DFT results

optB88-vdW gives B1 CaSe (+1.5% strain along the [111] axis, no transverse cell relaxation) a theoretical band gap E_g of 2.3 eV. Experimentally, unstrained CaSe (NaCl structure, Fm-3m) has a band gap of 3.85 eV (2 K, indirect, X-Gamma).
HSE06 gives MgZn4STe4 (space group I-4) a theoretical band gap E_g of 2.4 eV.
HSEsol predicts that Ge3N4 (space group P31c) (+1.2% biaxial strain in the (11-20) plane) has a theoretical band gap E_g of 3.7 eV.
LDA predicts that tetragonal AuAl3As2Se2 (space group No. 115) has a theoretical band gap E_g of 0.4 eV.
TM gives NbTi2SiC4 (space group P3m1) a theoretical band gap E_g of 0.0 eV.
HSE06 predicts that monoclinic MoTiSiGe3 (space group No. 5) (ε_biax = -1.5% in the (010) plane) has a theoretical band gap E_g of 0.0 eV.
LMBJ predicts that rhombohedral YSbO3 (space group No. 160) has a theoretical band gap E_g of 4.8 eV.
HISS gives Ti3Si (space group Pmmn) a theoretical band gap E_g of 0.0 eV.
HSE06 gives orthorhombic Ba4Li3AgSb4 (space group No. 44) a theoretical band gap E_g of 1.0 eV.
PBEsol gives Mg2LaTaO6 (space group R-3) a theoretical band gap E_g of 4.3 eV.
HSE06 predicts that tetragonal InRh2NiC (space group No. 123) has a theoretical band gap E_g of 0.0 eV.
HSE06 predicts that ScCu2Al (space group Fm-3m) has a theoretical band gap E_g of 0.0 eV.
HSE06 gives monoclinic Sr3Ca3CoCu2Al3 (space group No. 8) (under 2 GPa) a theoretical band gap E_g of 0.0 eV.
r²SCAN+D3(BJ) gives Bi3AsSe3Te3 (space group R3m) a theoretical band gap E_g of 0.6 eV.
B1WC gives Cs2MoO2S2 (space group C2/c) a theoretical band gap E_g of 3.3 eV.
HSE06 gives AuCuS (space group Cmcm) a theoretical band gap E_g of 0.8 eV.